Computed values

In2Si2O7 (C2/m), -1% uniaxial strain along [001]
functional: GGA-PBEsol
computed band gap: 2.84 eV